Computed values

Within DFT-PBEsol, a nanosheet of Ti₂S₃Se (lattice parameters set to Mo₂S₃Se values) (remark: doubtful) is found to have a WF of 5.74 eV.
A nanosheet of TaHfSe₂S₂ was studied in PW91 (remark: doubtful), where its WF equals 4.89 eV.
Within DFT (LDA), a nanosheet of TiPTe₃ (remark: doubtful) is found to have a WF of 4.39 eV.
A nanosheet of HfVSe₂Te₂ was studied in DFT-PBE (remark: doubtful), where its WF equals 4.91 eV.